At the DFT (LDA) level, Tl_In (site 2 of 3) in ordered In0.5Ga0.25Al0.25Sb in P-4m2 (substitution level 1/8) (remark: doubtful: it includes the strain energy of another functional's geometry) shows a ΔE_sub of 0.55 eV.
According to BEEF-vdW, Ga_Al (next to 2 Co, 2 Ni and 4 Pt) in CoPt3Ni2Al6 in C2/m (substitution level 1/12) (remark: not the ground state; doubtful: it includes the strain energy of another functional's geometry) has a ΔE_sub of 0.86 eV.
At the r2SCAN+D3(BJ) level, F_S (next to 6 Hf) in HfZrCS in P-6m2 (substitution level 1/8) shows a ΔE_sub of 0.36 eV.
At the DFT (r2SCAN) level, S_Br in Zn2PBr in P-4m2 (substitution level 1/8) shows a ΔE_sub of 0.81 eV.
At the PET-OMat-S (machine-learned potential) level, Mg substituting for V in V2AlC MAX phase in P63/mmc (1 in 16) shows a ΔE_sub of 2.06 eV.
At the hybrid DFT (HSE06) level, Hf_Zr in ZrNiGa in P-62m (substitution level 1/9) shows a ΔE_sub of 0.09 eV.
At the MACE-MPA-0 (machine-learned potential) level, S substituting for P (next to 2 Ga and 2 In) in In2GaAlP4 in Amm2 (1 in 24) shows a ΔE_sub of -0.35 eV.
At the MACE-MPA-0 (machine-learned potential) level, In_Cu in SrCu3O4 in Pm-3n (substitution level 1/12) shows a ΔE_sub of -1.35 eV.